{"formula": "CaMg2Se3", "sg": "P-3m1", "xc": "PBEsol+D3", "calculated minimum vertical band gap [eV]": 2.640}
{"formula": "Zn₂SrO₃", "sg": "Immm", "case": "-4.5% biaxial strain in (001), no Poisson relaxation", "xc": "RS-DDH", "calculated minimum vertical band gap [eV]": 4.488}
{"formula": "CsSiO6I", "sg": "P312", "xc": "HSE06", "calculated minimum vertical band gap [eV]": 5.205}
{"formula": "SnMgPSb", "sg": "I2₁2₁2₁", "case": "constrained to the MgSnPAs lattice", "xc": "HSE06", "calculated minimum vertical band gap [eV]": 1.174}